DFT results

Crystal  Space group  System  Method  Result
Zn2MgTe3  Cc, monoclinic  I replacing Te (site 3 of 3), 1 out of 18  r2SCAN  length of lattice vector a 7.674 Å; unit-cell parameter b 13.26 Å; c lattice constant 7.652 Å; average bond length at the dopant site (4 nearest neighbors) 2.946 Å; per-atom volume change ΔV/V_0 1.577 %
Sn8AgAu4Pd3  P-3m1, trigonal  -  r2SCAN  length of lattice vector a 4.218 Å; c lattice constant 22.60 Å